Computed values

formula; symmetry; system; method; remark; result
tetragonal (P42/nmc) ZrO2 with La on 3.12% of the cation sites and Cl on 1.56% of the anion sites; -; stress-free, one quasi-random Zr31LaO63Cl cell; HSE06 on r²SCAN+rVV10 geometries; the same calculation in r2SCAN+rVV10 missed its lab check; ΔE vs. Pca2_1 37.3 meV per formula unit
bixbyite In2O3; -; N(i) defect, μ_tot(q = +4) = 1 μB, μ_tot(q = +3) = 0 μB, q = +3 in a metastable atomic configuration; HISS; "the same atoms are lower as another defect; such values missed their lab check"; vertical optical emission energy, conduction band to defect, charge +4 before capture 0.62 eV
amorphous In-Ga oxide (In:Ga = 2:1); -; "O atom (bonded to 4 In; to 3 In and 1 Ga without the defect; 2.64 Å from the defect) at an O vacancy (charge +2; the missing O was bonded to 4 In; nearest metals In at 2.2 Å, In at 2.3 Å, In at 2.3 Å, In at 2.5 Å and In at 3.6 Å)"; r2SCAN; "such values missed their lab check; a learned potential made the glass"; "C_Q (e²qQ/h) of ¹⁷O 1.67 MHz; EFG tensor asymmetry 0.69"
wurtzite GaN; P63mc; Al on Ga's site next to interstitial N, charge 0, C1 symmetry, local vibrational mode: the 5th highest of 6, in a phonon gap; r2SCAN; its lab check passed, but had no case like this; "harmonic vibrational wavenumber 400 cm⁻¹; ν̃_harm (¹⁴N → ¹⁵N at the defect's N) 400 cm⁻¹"